First-principles data

rev-vdW-DF2 gives fluorine interstitial in the subsurface region of C54-TiSi$_2$(111) (Si-terminated) (axes a < b < c, 1.5 F atoms/nm², most stable site up to 2.15 Å deep) (remark: this method missed its lab check on pure metals; the clean surface is partly reconstructed) a formation energy of absorbed fluorine from HF(g) with ½ H$_2$(g) as byproduct (negative means exothermic) of 1.77 eV and an E$_{rel}$ with respect to F_ads of 2.94 eV.